DFT results

At the PBEsol level, the N_O defect in W4BaO12 (No. 229) (1 out of 24) (remark: doubtful) shows a substitution energy of 3.57 eV.